Calculated properties

PrAlO3 (R-3c) / r²SCAN / bulk modulus 205 GPa
CsH2PO4 (P21/m, #11) / rVV10, Reuss's bound, as under hydrostatic pressure / bulk modulus 25 GPa